Simulation summary

r²SCAN+rVV10 run on BeNa2CsCl5 [I4/mcm] finished: net magnetic moment = 0.00 μB/atom
r2SCAN meta-GGA run on Ni2KGe2 [I4/mmm] finished: computed band gap = 0.00 eV
HSE06 hybrid DFT run on cubic perovskite rubidium magnesium fluoride finished: computed least direct gap = 9.73 eV
TASK run on DyHO [Pnma] (remark: 4f levels left out) finished: computed excess of the least direct gap over the band gap in TASK = 0.77 eV
r2SCAN meta-GGA run on ordered MnTe0.75Se0.25 [I-42m] finished: volume = 29.6 Å³/atom
r2SCAN meta-GGA run on Li2Mn3CuP3 [Pmmn] finished: volume = 15.5 Å³/atom
r²SCAN+U+rVV10 run on Ti2SeBr4 [C2/m] finished: formation energy = -1.29 eV/atom
r2SCAN meta-GGA run on WTiO4 [C2/m] finished: density = 7.65 g/cm³, cohesive energy = 6.69 eV/atom, states at Fermi level = 0.298 per eV per atom
r²SCAN+U run on NaCoZr2F11 [C2/m] (remark: the magnetic order is undecided) finished: largest atomic moment = 2.66 μB, magnetisation = 0.16 T, lead of parallel spins over the best other order = 0.0 meV per magnetic atom
r2SCAN meta-GGA run on NiCuK2F6 [I4/mmm] finished: largest atomic moment = 1.65 μB, magnetisation = 0.09 T
r2SCAN meta-GGA run on OsThGe3 [I4mm] finished: volume = 19.7 Å³/atom
HSE06 hybrid DFT run on SrKCs2F6 [Fm-3m] finished: computed band gap = 0.00 eV
r2SCAN meta-GGA run on ReNbB [Cmcm] finished: net magnetic moment = 0.00 μB/atom
r²SCAN+rVV10 run on Ba2CsCl5 [I4/mcm] finished: volume = 32.2 Å³/atom
r²SCAN+rVV10 run on thorium nitride fluoride [R-3m] finished: shear modulus = 68 GPa, Young's modulus = 179 GPa
r2SCAN meta-GGA run on KBaAsO4 [Pnma] finished: net magnetic moment = 0.00 μB/atom
r²SCAN+rVV10 run on HgPb2Cl6 [P-62m] finished: volume = 23.5 Å³/atom
HSE06+D3 run on SnLiF3 [Cmc2_1] finished: computed band gap = 4.66 eV
r²SCAN+rVV10 run on Au3O5C [P-1] finished: net magnetic moment = 0.00 μB/atom
r²SCAN+rVV10 run on BiIr2AsS2 [P21] finished: net magnetic moment = 0.00 μB/atom
r2SCAN meta-GGA run on Cu2Sc [I4/mmm] finished: volume = 14.8 Å³/atom
GGA-PBEsol run on AlRu3Y2 [P6_3/mmc] (remark: the magnetic order is undecided) finished: net magnetic moment = 0.19 μB/atom
r2SCAN meta-GGA run on Zr15O2 [P-3] finished: density = 6.52 g/cm³, cohesive energy = 6.03 eV/atom, states at Fermi level = 1.026 per eV per atom
r²SCAN+D4 run on 1T-zirconium disulfide finished: volume = 23.2 Å³/atom
r2SCAN meta-GGA run on Ti12O7 [R-3] finished: density = 5.19 g/cm³, energy above competing phases = 26 meV/atom, cohesive energy = 6.14 eV/atom, states at Fermi level = 0.22 per eV per atom
GGA-PBE run on CrF3 [R-3c] finished: formation energy = -2.65 eV/atom; vs measured: formation enthalpy = -1110 kJ/mol, or -2.876 eV/atom (298 K)
r²SCAN+rVV10 run on InNi3N [Pm-3m] finished: volume = 11.2 Å³/atom
r²SCANh run on chalcopyrite magnesium germanium phosphide finished: net magnetic moment = 0.00 μB/atom
r2SCAN meta-GGA run on CsBaTa2S6 [P-3m1] finished: density = 5.37 g/cm³, energy above competing phases = 11 meV/atom, cohesive energy = 5.21 eV/atom
GW (G0W0@r²SCAN) run on scheelite hafnium germanate, start: r²SCAN finished: computed band gap = 6.79 eV
GGA-PBE run on LuBaCsCl6 [P312] finished: volume = 40.9 Å³/atom
r²SCAN+rVV10 run on hydrogen peroxide [P4_12_12] finished: density = 1.94 g/cm³, energy above competing phases = 255 meV/atom, cohesive energy = 3.15 eV/atom; vs measured: density = 1.6436 g/cm³ (solid, 267 K), cohesive energy = 2.9044 eV per atom (tetragonal, 0 K)